- (110) HfTiN₂ surface in #123, 8.8 Å thick film: PBE work function φ 2.3 eV
- Cd₂ZnSSe₂ in #8: r2SCAN lattice parameter along the a axis 15.34 angstrom, b-axis lattice constant 4.151 angstrom, length of lattice vector c 10.02 angstrom, conventional unit cell angle β 105.5 °
- Ti₂TaRu₃ in #65: PBEsol ΔH_f -0.6 eV atom⁻¹
- TiCrCl₆ in #5, 2D sheet, 2-layer-thick film: LDA maximum atom-resolved spin moment 2.855 μB